Simulation summary

| Compound | Symmetry | Theory | Volume [Å³ per atom] |
|---|---|---|---|
| IrRhSiZn | No. 216 | vdW-DF-C09 | 13.1 |